DFT results

| Formula | Space group | Case | Method | Remark | Result |
|---|---|---|---|---|---|
| α-quartz SiO₂ | - | hafnium–sulfur complex (Hf_{Si}–S_{O}), charge 0, atom: S with 1 Si at 2.05 Å and 1 Hf at 2.37 Å, part of the defect | r2SCAN ΔSCF | such values missed their lab check, which had only other elements | core-level S 2p binding-energy shift (relative to S on O's site at charge 0) -0.50 eV; initial-state part of the S 2p shift (relative to S on O's site at charge 0) -0.28 eV; final-state (screening) part of the S 2p shift (relative to S on O's site at charge 0) -0.22 eV |
| zinc blende ZnS | - | sulfur-on-zinc antisite, charge +2, atom: S with 3 S at 1.99 to 2.45 Å, part of the defect | HSE06 ΔSCF on r2SCAN geometries | such values missed their lab check, which had only other elements | core-level S 2p binding-energy shift (relative to the perfect crystal) 2.45 eV |
| monoclinic HfO₂ | - | sulfur–yttrium complex (S_{O}–Y_{Hf}), charge -1, on the O site with 3 Hf at 2.04 to 2.14 Å, atom: S with 4 Hf at 2.38 to 3.17 Å, 8 O at 2.66 to 2.99 Å and 1 Y at 2.67 Å, part of the defect | r2SCAN ΔSCF | such values missed their lab check, which had only other elements | core-level S 2p binding-energy shift (relative to S on O's site at charge 0) -0.33 eV; initial-state part of the S 2p shift (relative to S on O's site at charge 0) -0.33 eV; final-state (screening) part of the S 2p shift (relative to S on O's site at charge 0) 0.00 eV |
| amorphous HfO₂/monolayer MoS₂ stack | - | S atom (bonded to 3 Mo at 2.35 to 2.37 Å; 3.1 Å from the defect's centre; 1.5 Å into the monolayer MoS2 from the other interface) at an S vacancy (charge -1; spin moment 1 μB; 1.5 Å into the monolayer MoS2 from the interface) in a stack | HSE06 ΔSCF on HSE06+D3(BJ) geometries | atoms' shifts narrowly missed their lab check; one small model of the interface; the mean of any spin-split line | core-level S 2p binding-energy shift (relative to the mean line inside the monolayer MoS2 without the defect) -0.57 eV |
| CuAu-I ordered In₀.₅Ga₀.₅As | - | sulfur–vacancy complex (S_{As}–Va_{In}), In and Ga in alternate (001) planes (the real alloy is mostly random), charge -2, atom: S with 2 Ga at 2.39 Å and 1 In at 2.58 Å, part of the defect | r2SCAN ΔSCF | such values missed their lab check, which had only other elements; one k-point can split like atoms by about 0.3 eV | core-level S 2p binding-energy shift (relative to S on As's site at charge +1) -1.06 eV; initial-state part of the S 2p shift (relative to S on As's site at charge +1) -1.19 eV; final-state (screening) part of the S 2p shift (relative to S on As's site at charge +1) 0.13 eV |
| amorphous SiO₂/monolayer MoS₂ stack | - | S atom (bonded to 3 Mo at 2.35 to 2.36 Å; 1.0 Å from the defect's centre; 1.8 Å into the monolayer MoS2 from the interface) at an S vacancy (charge +1; spin moment 1 μB; 1.5 Å into the monolayer MoS2 from the interface) in a stack | HSE06 ΔSCF on HSE06+D3(BJ) geometries | atoms' shifts narrowly missed their lab check; one small model of the interface; the mean of any spin-split line; includes a wider rearrangement of the stack; atoms move off their sites | core-level S 2p binding-energy shift (relative to the same atom without the defect) 0.29 eV |
| β-Ga2O3 | C2/m | S on O's site next to interstitial Li, charge +1, on the O site with 3 Ga at 1.84 to 1.94 Å, atom: S with 3 Ga at 2.17 to 2.29 Å and 1 O at 2.81 Å, part of the defect | r2SCAN ΔSCF | such values missed their lab check, which had only other elements | core-level S 2p binding-energy shift (relative to S on O's site at charge 0) 0.34 eV; initial-state part of the S 2p shift (relative to S on O's site at charge 0) 0.34 eV; final-state (screening) part of the S 2p shift (relative to S on O's site at charge 0) 0.00 eV |
| 2H-WS₂ | - | molybdenum–vacancy complex (Mo_{W}–Va_{S}), 2H polytype, at the measured lattice, charge 0, atom: S with 2 W at 2.36 Å and 1 Mo at 2.37 Å, 2.4 Å from the defect | HSE06 ΔSCF on r2SCAN geometries | such values missed their lab check, which had only other elements | core-level S 2p binding-energy shift (relative to the perfect crystal) -0.12 eV |
| 2H-MoS2 | P63/mmc | Re on Mo's site next to interstitial H, 2H polytype, at the measured lattice, charge 0, atom: S with 1 H at 1.39 Å, 2 Mo at 2.45 Å and 1 Re at 2.87 Å, 1.4 Å from the defect | r2SCAN ΔSCF | such values missed their lab check, which had only other elements | core-level S 2p binding-energy shift (relative to the perfect crystal) 0.37 eV; initial-state part of the S 2p shift (relative to the perfect crystal) 0.19 eV; final-state (screening) part of the S 2p shift (relative to the perfect crystal) 0.18 eV |
| 4H-SiC | P63mc | S on C's site next to Sc on Si's site, 4H polytype, charge +1, on the C site with 4 Si at 1.89 Å and the Si site with 4 C at 1.88 to 1.89 Å, atom: S with 3 Si at 2.17 Å and 1 Sc at 2.46 Å, part of the defect | HSE06 ΔSCF on r2SCAN geometries | such values missed their lab check, which had only other elements | core-level S 2p binding-energy shift (relative to S on C's site at charge +2) -0.83 eV |